hexagonal Sr₂Ru₁₂P₇ [P6̄, No. 174], Mössbauer signal from 99Ru nuclei by DFT-r2SCAN → average isomer shift relative to Ru metal -0.45 mm/s
cubic WFeSi [F4̄3m, No. 216] by DFT-r2SCAN → elastic stiffness C11 425 GPa, elastic stiffness C12 165 GPa, elastic stiffness C44 141 GPa